{"formula": "an O vacancy in amorphous InGaZnO4 (cooled at 3 K/ps)", "case": "168-atom sample no. 1", "xc": "HSE06 (relaxed in HSE06) + transition-state theory with r2SCAN prefactors", "remark": "a learned potential made the glass; not checked against measurements; the highest saddle's energy is only estimated", "log10 of the defect diffusion coefficient in cm²/s at 100 °C, with the Fermi level at the CBM and trapping at charge 0": -21.3, "log10 of the defect diffusion coefficient in cm²/s at 200 °C, with the Fermi level at the CBM and trapping at charge 0": -16.8, "log10 of the defect diffusion coefficient in cm²/s at 300 °C, with the Fermi level at the CBM and trapping at charge 0": -13.9, "log10 of the defect diffusion coefficient in cm²/s at 400 °C, with the Fermi level at the CBM and trapping at charge 0": -12.0}
{"formula": "wurtzite Al₀.₇₅Sc₀.₂₅N with hafnium substituted on 6.25% of cation sites and a compensating cation-vacancy concentration of 2.08% of cation sites", "case": "film orientation (0001), +2% biaxial strain, Al₃₂Sc₁₂Hf₃N₄₈ simulation cell, one quasi-random structure", "xc": "r2SCAN+rVV10", "remark": "this method missed its lab check; functionals disagree widely", "thickness coupling coefficient kt² [%]": 30.5}
{"formula": "anion dissociation (RuF₃(NH₂)⁻ → RuF₂(NH₂) + F⁻, gas phase)", "xc": "ωB97M-V//ωB97X-D3(BJ)", "remark": "not checked against measurements; a ground state's spin is unsure", "dissociation energy D_0 [eV]": 3.60}
{"formula": "gaseous Rh(O2CH)3", "case": "name: tris(formato)rhodium", "xc": "binary-encounter-Bethe (BEB) theory on Hartree-Fock orbitals with an ωB97M-V threshold", "remark": "not checked against measurements; its ionization threshold is unsure; Hartree-Fock's electronic state may differ from DFT's", "σ_ion (total, electron impact, 70 eV) [Å²]": 16.1, "σ_ion (total, electron impact, 100 eV) [Å²]": 16.8, "σ_ion (total, electron impact, 200 eV) [Å²]": 14.8, "σ_ion (total, electron impact, 500 eV) [Å²]": 9.45, "σ_ion (total, electron impact, 1000 eV) [Å²]": 5.92}
{"formula": "amorphous SiO2 with 4.1 OH per nm²", "case": "Cl atom (in BCl2; bonded to B; one of 2 alike) of the adsorbed product of the step O-H* + BCl3 → O-BCl2* + HCl, coverage 0.69 per nm²", "xc": "HSE06 ΔSCF on r2SCAN+rVV10 geometries", "remark": "not checked against measurements; one small patch, and a learned potential made the glass; the surface is metastable, as it has a lower form; the product may have lower forms", "Cl 2p3/2 core-level shift with respect to B-bound Cl in gaseous BCl₃ [eV]": -0.74}
{"formula": "hydroxylated m-ZrO₂(1̄11) slab with 4.5 bridge-bonded OH per nm² of surface", "case": "surface Zr atom (bonded to 6 O, and to B of the adsorbate; 1.5 Å below the adsorbate-free surface's top heavy atom) beside reacted B2H6 (rearranged), surface concentration Γ = 0.75 nm⁻²", "xc": "PBEsol ΔSCF on r2SCAN+rVV10 geometries", "remark": "its lab check passed, but had no case like this; its calibration, in a metal, may not carry over; other products may be lower; less sure for a transition metal in a compound", "binding energy Eb of the zirconium 3d5/2 level with respect to the vacuum level of the surface without adsorbates (calibrated to one measured line) [eV]": 186.05}
{"formula": "transition state for the gas-phase addition reaction OsO₄ + SiH₄ → OsH(O)₃(SiH₃O)", "case": "on the singlet potential energy surface", "xc": "ωB97X-D3(BJ)", "bond-breaking Si···H distance [Å]": 1.67, "Mayer bond order (MBO) of the Si–H bond being broken": 0.52, "Os···H separation in the nascent bond [Å]": 1.87, "MBO(Os···H) for the bond being formed": 0.37, "Si···O separation in the nascent bond [Å]": 1.90, "MBO(Si···O) for the bond being formed": 0.57}
{"formula": "clean Mo(110) vs. a-Si₃N₄, σ(NH₂) = 4.3 nm⁻², σ(NH) = 4.3 nm⁻²", "case": "initial uptake of MoCl5 after the inhibitor trimethylamine (100 Pa; a full layer wherever it stays), precursor partial pressure 10 Pa", "xc": "transition-state theory on rev-vdW-DF2//r2SCAN+rVV10 (no better than guessing on published processes)", "remark": "this method missed its lab check on sticking probabilities; first steps on ideal surfaces, not a film's selectivity; one patch of a glass that a learned potential made; the slab has a lower form; this approach missed its lab check on selectivity; uptake on Mo(110) may be too high; uptake on Si3N4 may be too high", "log10 of the uptake selectivity for Mo(110) over Si₃N₄ (ratio of rates) at 250 °C": 0.0, "log10 of the uptake selectivity for Mo(110) over Si₃N₄ (ratio of rates) at 400 °C": 0.5}
{"formula": "CH₃NCH₂(ads) → CH₃NCH(ads) + H(ads) on the Mo(110) surface", "xc": "harmonic transition-state theory on r2SCAN+rVV10//rev-vdW-DF2", "remark": "the same calculation in rev-vdW-DF2 missed its lab check on barriers", "base-10 logarithm of the forward reaction rate constant in s⁻¹ at 200 °C": 10.7, "base-10 logarithm of the forward reaction rate constant in s⁻¹ at 300 °C": 11.2, "base-10 logarithm of the forward reaction rate constant in s⁻¹ at 400 °C": 11.5, "log₁₀(k_−1/s⁻¹), reverse step, per site with θ = 1 for each reacting adsorbate, T = 300 °C": 3.6, "log10 of the reaction probability per gas-surface collision at 300 °C": 0.0}
{"formula": "gaseous SiH3I", "case": "name: iodosilane", "xc": "binary-encounter-Bethe (BEB) theory on Hartree-Fock orbitals with an ωB97M-V threshold", "remark": "not checked against measurements", "σ_ion (total, electron impact, 10 eV) [Å²]": 0.125, "σ_ion (total, electron impact, 12 eV) [Å²]": 1.01, "σ_ion (total, electron impact, 15 eV) [Å²]": 2.64, "σ_ion (total, electron impact, 20 eV) [Å²]": 5.20, "σ_ion (total, electron impact, 30 eV) [Å²]": 8.20, "σ_ion (total, electron impact, 50 eV) [Å²]": 9.85}
{"formula": "hydroxylated wurtzite ZnO(0001), with 5.6 bridging OH per nm²", "case": "full inhibitor layer of butanethiol (bound by BuSH + OH* → C4H9S* + H2O), 1.44 nm² cell, 5.5 molecules per nm²", "xc": "r2SCAN+rVV10", "maximum pinhole diameter after loss of the most weakly bound molecule [Å]": 2.3, "fractional surface coverage by the molecules' van der Waals spheres": 0.99, "largest opening diameter [Å]": 0.4, "mean z_top of the molecules above the surface [Å]": 6.4}
{"formula": "Si", "case": "Au substitutional next to a N substitutional (Au_{Si}–N_{Si}), charge +1, spin 1/2, about C1 symmetry, nucleus: Si with 4 Si at 2.35 to 2.36 Å, 3.76 Å from the atom with the most spin", "xc": "DD-PBE0 on HSE06 geometries", "remark": "the isotropic part lacks core polarization", "²⁹Si isotropic hf coupling (Axx + Ayy + Azz)/3 [MHz]": -15.8, "anisotropic part b of the silicon-29 hyperfine interaction (where A∥ = a + 2b) [MHz]": -4.64}